Simulation summary

## Cs-Cu-Sn compound CsCu$_4$Sn$_2$ (R$\bar{3}$m)
r²SCAN+rVV10 results
energy of formation: -0.1 eV/atom